First-principles data

Task: estimate the r2SCAN+rVV10 result for wurtzite ZnO alloyed with Be at 25% of the cation sites (film orientation (0001), biaxial strain 0%, one Zn36Be12O48 SQS, switching path: uniform, via layered hexagonal).
Answer: volume per cation site (at the transition state) 20.59 Å³, c/a ratio (at the transition state) 1.614 and computed band gap (at the transition state) 2.1 eV

Q: What does r2SCAN+rVV10 give for planar-constrained hexagonal h-AlN with 8.33% of the cations replaced by Mg and 8.33% by Zr (epitaxial constraint: wurtzite-phase (0001), biaxial strain +3%, single quasirandom configuration, Al40Mg4Zr4N48)?
A: The volume per cation site is 20.09 Å³, the c/a ratio is 1.327 and the mean in-plane stress (positive if tensile) is -11.0 GPa.